Crystal, Symmetry, System, Theory, Remark, Result
Al(C2H5)3I on the mixed aluminum/scandium-terminated Al3Sc (111) surface, -, -, rev-vdW-DF2, -, Bader net charge Q_ads -0.78 e; ΔΦ upon adsorption (1 adsorbate per 1.16 nm²) 0.02 eV; highest unscaled harmonic adsorbate frequency ω_max 2981 cm-1
beta-Ga2O3, -, "Ga(i)–N(O) complex, charge +2, at a 3-fold site of O and a 4-fold site of Ga, C1 but nearly Cs symmetry, local vibrational mode: the only one, mainly a stretch of Ga-N", HSE06 at r2SCAN's lattice, "its lab check passed, but had no case like this", wave number within the harmonic approximation 852 cm-1
In7Pt3, "Im-3m, cubic", after r2SCAN structural relaxation, GGA-PBEsol, -, ρ₀λ product (constant mean free path approximation) 20.5 ×10⁻¹⁶ Ω m²
"amorphous mixed oxide of indium, gallium and zinc in the atomic proportions 1:2:1", -, "O atom (bonded to 1 In, 1 Ga and 1 Zn; 3.50 Å from the defect) at an O vacancy (charge +2; the missing O was bonded to 3 In; nearest metals In at 2.3 Å, In at 2.5 Å, In at 2.7 Å, Ga at 3.3 Å and Ga at 3.9 Å)", LAK on r2SCAN geometries, such values missed their lab check; a learned potential made the glass, ¹⁷O quadrupolar coupling constant C_Q 4.34 MHz
vapor-phase ligand metathesis of MoO2F2 with SiH2Cl2 giving MoO2ClF and SiH2ClF, -, -, transition-state theory with Eckart tunneling on r2SCAN-D4//ωB97X-D3(BJ), not checked against measurements, log10(k∞/cm³ molecule⁻¹ s⁻¹) at 100 °C -21.7; log10(k∞/cm³ molecule⁻¹ s⁻¹) at 200 °C -20.3; log10(k∞/cm³ molecule⁻¹ s⁻¹) at 300 °C -19.3; log10(k∞/cm³ molecule⁻¹ s⁻¹) at 400 °C -18.6
"aniline adsorbed on Mo(110), with half a layer of O in threefold hollows (2×1)", -, 0.89 intact molecules per nm², RPA@PBEsol//r2SCAN+rVV10, not checked against measurements, "electronic adsorption energy ΔE_ads, exothermic negative -1.29 eV"
a-SiO2 surface with OH coverage of 4.1 nm⁻², -, "etch step (*O)SiF3 + HCl(g) + NH3(g) → *OH + NH3(g) + SiClF3(g) (HCl breaking the last Si-O back bond, with NH3 as the proton's relay; once the site has reacted with 2 HF), Si site with initial Si-F bond lengths of 1.56, 1.57 and 1.57 Å and Si-O of 1.60 Å, cleavage of the 1.60 Å bond, 1.45 nm² surface cell", HSE06-D3(BJ)//r2SCAN+rVV10, "one patch of a glass that a learned potential made; one site of one small amorphous model; the saddle covers only a later part of the step; the surface is metastable, as it has a lower form", calculated thin-slab band gap including surface states at the transition state 7.33 eV
non-polar orthorhombic (Pbcn) Hf0.5Zr0.5O2 with Sc on 6.25% of the cation sites and compensating vacancies on 1.56% of the O sites, -, "clamped to the polar phase's (001) plane at -3% biaxial strain, in its own lowest orientation, one quasi-random Hf15Zr15Sc2O63 cell", r2SCAN+rVV10, not checked against measurements, calculated energy gap (counting any defect levels) 4.08 eV